{"formula": "CdBeSe2", "sg": "I-42d, No. 122", "xc": "r2SCAN+rVV10", "effective electron mass mn* in the direction of lowest mass [m₀]": 0.19, "electron effective mass in the heaviest direction [m₀]": 0.22, "vertical energy gap from the conduction band edge to the next band up [eV]": 0.67, "closest approach in energy of the next band to the lowest conduction band in the vicinity of the CBM [eV]": 0.61, "magnitude of the exchange splitting of the conduction band edge [eV]": 0.00, "smallest principal effective mass of holes [m₀]": 0.60}